Calculated properties

Crystal  System  Functional  Remark  Thermodynamic threshold (T = 0 K) [eV]
gas-phase dissociative ionization e⁻ + SeCl(OEt) → SeCl + OEt⁺ (rearranged) + 2 e⁻  -  r2SCAN-D4//ωB97X-D3(BJ)  not checked against measurements  8.62
gas-phase dissociative ionization e⁻ + AlH3(NMe3) → AlH2(NMe3) + H⁺ + 2 e⁻  -  PBE0-D3(BJ)//ωB97X-D3(BJ)  not checked against measurements  17.18
gas-phase ion-pair formation e⁻ + BMeI → BMe⁺ + I⁻ + e⁻  -  CCSD(T)//ωB97X-D3(BJ)  not checked against measurements  8.23
gas-phase ion-pair formation e⁻ + Ti(OMe)2 → Ti(OMe)⁺ + OCH3⁻ + e⁻  -  CCSD(T)//ωB97X-D3(BJ)  not checked against measurements  9.73
electron-impact ion-pair formation of Bi⁺ and Br⁻ from gas-phase BiBr  -  PBE0-D3(BJ)//ωB97X-D3(BJ)  not checked against measurements; an atom's spin-orbit lowering may be too small  6.82
gas-phase DEA reaction GaClBr + e⁻ → GaCl⁻ + Br  -  CCSD(T)//ωB97X-D3(BJ)  not checked against measurements  1.23
gas-phase ion-pair formation e⁻ + Hf(NMe2)3(NEtMe) → Hf(NMe2)3⁺ + NEtMe⁻ + e⁻  -  PBE0-D3(BJ)//ωB97X-D3(BJ)  not checked against measurements  8.70
e + HfCl(NH₃) → Cl + Hf(NH₃)+ + 2e (dissociative ionization, gas phase)  -  r2SCAN-D4//ωB97X-D3(BJ)  not checked against measurements  10.87
gas-phase dissociative electron attachment e⁻ + GeEtCl2 → GeCl2 + C2H5⁻  -  ωB97M-V//ωB97X-D3(BJ)  not checked against measurements  1.36
gas-phase dissociative ionization e⁻ + Zn(acac)2 → Zn(acac) + acac⁺ (rearranged) + 2 e⁻  acac: acetylacetonato  B2GP-PLYP-D3(BJ)//ωB97X-D3(BJ)  not checked against measurements  12.71
gas-phase dissociative ionization e⁻ + WO(NMe2) → W(NMe2) + O⁺ + 2 e⁻  -  ωB97M-V//ωB97X-D3(BJ)  not checked against measurements  20.92
gas-phase dissociative ionization e⁻ + PCl2(OtBu) → PCl2 + OtBu⁺ (rearranged) + 2 e⁻  -  r2SCAN-D4//ωB97X-D3(BJ)  not checked against measurements  9.35
e + NbOBr₃ → O + NbBr₃+ + 2e (dissociative ionization, gas phase)  -  CCSD(T)//ωB97X-D3(BJ)  not checked against measurements; some of this molecule's thresholds have a large triples correction  15.36
gas-phase reaction e + TiOI → TiO + I⁺ + 2e  -  CCSD(T)//ωB97X-D3(BJ)  not checked against measurements; some of this molecule's thresholds have a large triples correction; includes a large, rough spin-orbit shift  13.53
electron-induced fragmentation of a free Se(SiH₃) molecule into a singly charged selenium cation, neutral SiH₃ and 2 outgoing electrons  -  r2SCAN-D4//ωB97X-D3(BJ)  not checked against measurements  12.94
gas-phase dissociative electron attachment e⁻ + Sb(vinyl)3 → Sb(vinyl)2⁻ + C2H3  -  ωB97M-V//ωB97X-D3(BJ)  not checked against measurements  1.41
gas-phase reaction e + AlH(OH)₂ → Al(OH)₂ + H⁺ + 2e  -  B2GP-PLYP-D3(BJ)//ωB97X-D3(BJ)  not checked against measurements  17.16
gas-phase ion-pair formation e⁻ + GaMe3(SMe2) → GaMe3⁻ + Me2S⁺ + e⁻  -  B2GP-PLYP-D3(BJ)//ωB97X-D3(BJ)  not checked against measurements  9.31
gas-phase ion-pair formation e⁻ + NEt3 → CH3CH2N(CH2)CH2CH3⁺ + CH3⁻ + e⁻  parent molecule: triethylamine  B2GP-PLYP-D3(BJ)//ωB97X-D3(BJ)  not checked against measurements  8.53
gas-phase dissociative ionization e⁻ + GeMe3(NEt2) → GeMe3 + NEt2⁺ (rearranged) + 2 e⁻  -  r2SCAN-D4//ωB97X-D3(BJ)  not checked against measurements  8.13
gas-phase dissociative ionization e⁻ + EtCpH → C6H7 (SMILES [CH2]C1=CC=CC1) + CH3⁺ + 2 e⁻  parent molecule: 1-ethylcyclopentadiene  B2GP-PLYP-D3(BJ)//ωB97X-D3(BJ)  this method's mean absolute error is over its lab check's limit; spin-contaminated  12.71
O⁻ production by DEA to gas-phase NbO₂ with NbO as the neutral fragment  -  B2GP-PLYP-D3(BJ)//ωB97X-D3(BJ)  not checked against measurements  5.36
the gas-phase dissociative electron attachment e⁻ + SnFBr3 → SnBr3⁻ + F  -  PBE0-D3(BJ)//ωB97X-D3(BJ)  not checked against measurements  0.43
gas-phase dissociative electron attachment e⁻ + SbH2Et → SbH2 + C2H5⁻  -  ωB97M-V//ωB97X-D3(BJ)  not checked against measurements  2.49
the gas-phase dissociative electron attachment e⁻ + SnF4(C2H4) → SnF3(C2H4)⁻ (as loosely held pieces) + F  -  PBE0-D3(BJ)//ωB97X-D3(BJ)  not checked against measurements  0.50
gas-phase dissociative electron attachment e⁻ + BCl2(OEt) → BCl2 + OEt⁻  -  CCSD(T)//ωB97X-D3(BJ)  not checked against measurements  4.21
gas-phase dissociative electron attachment e⁻ + MoCl2(NMe2) → MoCl(NMe2)⁻ + Cl  -  B2GP-PLYP-D3(BJ)//ωB97X-D3(BJ)  not checked against measurements; a ground state's spin is unsure  3.37
gas-phase dissociative ionization e⁻ + Si(iBu)F2 → Si(iBu)F⁺ + F + 2 e⁻  -  r2SCAN-D4//ωB97X-D3(BJ)  not checked against measurements  13.31
gas-phase dissociative electron attachment e⁻ + CuF(dmap) → Cu(dmap) + F⁻  dmap: 1-dimethylamino-2-propoxo  PBE0-D3(BJ)//ωB97X-D3(BJ)  not checked against measurements  1.34
the gas-phase dissociative electron attachment e⁻ + NiClBr → NiBr + Cl⁻  -  ωB97M-V//ωB97X-D3(BJ)  not checked against measurements  0.06
CH⁺ + CH₂ + 2e⁻ fragmentation channel of gas-phase C₂H₃ under electron impact  parent molecule: vinyl radical  CCSD(T)//ωB97X-D3(BJ)  not checked against measurements  17.58
the gas-phase dissociative electron attachment e⁻ + AsOBr3 → AsOBr2 + Br⁻  -  r2SCAN-D4//ωB97X-D3(BJ)  not checked against measurements  -1.18